DFT results

cinnabar mercury telluride by r²SCAN+rVV10 => E_form of the lowest-energy stoichiometric antisite pair 2.04 eV
Cd2HfSiO6 (space group P2_1/c, No. 14) by r2SCAN => cell volume per atom 10.7 Å^3/atom
SrPdIn2 (space group Cmcm, No. 63), (170) facet by r2SCAN => E_surf 0.73 J m-2
RbF·H2O (space group Cm, No. 8) by r²SCAN+rVV10 => E_f -1.82 eV atom⁻¹
NiZn2 (space group Pnma, No. 62) by r2SCAN => signed distance to the hull of all other phases (positive above) 35 meV per atom, density of states at the Fermi level 0.44 per eV per atom
TaReO6 (space group P1, No. 1) by r2SCAN => calculated minimum direct band gap 1.67 eV
strontium disulfate (space group Pa-3, No. 205) by r2SCAN => net spin moment 0.00 μB per atom
half-Heusler HfCoAs, (110) facet, spin-restricted by r2SCAN => ionization potential (IP) 3.89 eV